First-principles data

HfO$_{8}$Zr$_{3}$ in P$\bar{4}$m2, #115, +3.6% [001] uniaxial strain by DFT-PBEsol → direction-averaged hole mass m$_{h}$ (harmonic mean) 1.311 m0
WVSe4 in P-6m2 by hybrid DFT (HSE06) → maximum atom-resolved spin moment 1.282 μB